Calculated properties

* AlZn5Mg6 (Cmmm): r2SCAN heat of formation 0.0 eV/atom
* Sn2Pd4Ti3 (P-3m1): r2SCAN Im ε_inter at ħω = 0.5 eV 40, Im ε_inter at ħω = 0.75 eV 35, Im ε_inter at ħω = 1 eV 32, Im ε_inter at ħω = 1.25 eV 30, Im ε_inter at ħω = 1.5 eV 25, Im ε_inter at ħω = 2 eV 17
* Bi12GaO20 (I23): r2SCAN atomic volume 16 Å³ per atom
* ScTm2Na3O6 (C2/m): r2SCAN (remark: 4f levels left out) calculated bandgap 5.0 eV
* Hf4O (R-3): r2SCAN free-carrier plasma frequency 1.58 eV, root mean square (RMS) electron velocity on the Fermi surface 2.92 ×10⁵ m/s, ρ0λ product 62.8 ×10⁻¹⁶ Ω m², smallest principal plasma frequency 1.55 eV, largest intraband plasma frequency 1.65 eV, product of resistivity and electron mean free path along the most favourable axis 52.1 ×10⁻¹⁶ Ω m²
* Cs2Cu2P6O18·8H2O (P-1): r2SCAN+U magnetization 0.039 T
* PbMn3B4O12 (R32): r2SCAN+U occupation n_6s per Pb atom 1.9, DOS-weighted average of E − EF over occupied Pb 6s states -5.73 eV, occupation n_6p per Pb atom 0.8, DOS-weighted average of E − EF over occupied Pb 6p states -4.83 eV, occupation n_3d per Mn atom 4.8, DOS-weighted average of E − EF over occupied Mn 3d states -4.60 eV
* Ga2RhMg3Y3 (P-62m): r2SCAN Fermi-level density of states 0.72 per eV per atom